crystal & case & functional & remark & enthalpy relative to the separated reactants at 298 K [kJ/mol] \\
\hline
reactant complex of the gas-phase abstraction Rh(cod)Cp + CH3 → Rh(cyclo[CH2CH2CHCHCH2CHCHCH])Cp + CH4 & doublet; cod: 1,5-cyclooctadiene & r2SCAN-D4//ωB97X-D3(BJ) & not checked against measurements & -5.3 \\
gas-phase encounter complex of MoCl$_5$ and Si(OH)(OSiH$_3$)$_3$ leading to Mo(OH)Cl$_4$ and SiCl(OSiH$_3$)$_3$ & doublet; second reactant: a molecular model of a lone silanol; surface modeled: silica & PBE0-D3(BJ)//ωB97X-D3(BJ) & not checked against measurements & -70.4 \\
intermediate formed when MoF₆ undergoes gas-phase ligand exchange with AlCl₃ to yield MoClF₅ and AlCl₂F & singlet, with both the reactant and the product bonds & PW6B95-D3(BJ)//ωB97X-D3(BJ) & not checked against measurements & -48.1 \\
the reactant complex of the gas-phase ligand exchange MoCl4 + Zn(C2H5)2 → Mo(C2H5)Cl3 + Zn(C2H5)Cl & triplet & PBE0-D3(BJ)//ωB97X-D3(BJ) & not checked against measurements & -35.7 \\
gas-phase WCl$_6$ + Al(CH$_3$)$_3$ ligand-exchange product complex before dissociation into W(CH$_3$)Cl$_5$ and Al(CH$_3$)$_2$Cl & spin multiplicity 1 & r2SCAN-D4//ωB97X-D3(BJ) & not checked against measurements & -95.6 \\
product complex of the gas-phase protolysis Pt(acac)2 + HCl → Pt(acac)Cl + Hacac & singlet; Hacac: acetylacetone (enol), acac: acetylacetonate & PW6B95-D3(BJ)//ωB97X-D3(BJ) & not checked against measurements & -50.3 \\
the reactant complex of the gas-phase reaction Ru(C6H6) + Si(OH)4 → RuH(OSi(OH)3)(C6H6) & triplet; second reactant: a molecular model of a silanol, in a model with no Si-H; surface modeled: silica & PBE0-D3(BJ)//ωB97X-D3(BJ) (ωB97X-V for some structures) & not checked against measurements & -68.8 \\
gas-phase adduct of RhCl(PF₃)₂ with Si₂H₆ preceding the silylation step that forms Rh(SiH₃)(PF₃)₂ and SiH₃Cl & spin multiplicity 1 & PBE0-D3(BJ)//ωB97X-D3(BJ) & not checked against measurements & -131.3 \\